First-principles data

According to r²SCAN+rVV10, KAg4F5 in I4/m, No. 87 has a mass density of 6.26 g cm⁻³, an energy above the lowest-energy combination of other phases of 47 meV atom⁻¹ and a cohesive energy per atom of 3.30 eV per atom.
At the HSE06 hybrid DFT level, BaDy2NiO5 in Immm, No. 71 shows a mass density of 8.17 g cm⁻³ and an energy above the lowest-energy combination of other phases of 8 meV atom⁻¹.
At the r2SCAN meta-GGA level, Ni2Rh7 in P-31m shows a mass density of 11.71 g cm⁻³, an energy above the lowest-energy combination of other phases of 37 meV atom⁻¹, a cohesive energy per atom of 5.23 eV per atom and a N(EF) of 1.21 per eV per atom.
At the r2SCAN meta-GGA level, Sr3ScAu4 in Im-3m shows a mass density of 9.12 g cm⁻³, an energy above the lowest-energy combination of other phases of 145 meV atom⁻¹, a cohesive energy per atom of 3.56 eV per atom and a N(EF) of 0.71 per eV per atom.
At the r2SCAN meta-GGA level, ZrSnO4 in Cmmm, No. 65 shows a mass density of 6.05 g cm⁻³, an energy above the lowest-energy combination of other phases of 41 meV atom⁻¹ and a cohesive energy per atom of 6.12 eV per atom.
At the r2SCAN meta-GGA level, Ho6CoPb2 in P-62m shows a mass density of 10.04 g cm⁻³, an energy above the lowest-energy combination of other phases of 60 meV atom⁻¹ and a N(EF) of 0.73 per eV per atom.
At the r2SCAN meta-GGA level, V2WO6 in P4_2/mnm, No. 136 shows a mass density of 6.69 g cm⁻³, an energy above the lowest-energy combination of other phases of -20 meV atom⁻¹ and a cohesive energy per atom of 6.36 eV per atom. Measurements on it find a density of 6560 kg/m³.
According to r2SCAN meta-GGA, Sc4SiS2 in Pnma (no spin) has a mass density of 3.33 g cm⁻³, a cohesive energy per atom of 5.30 eV per atom and a N(EF) of 0.646 per eV per atom.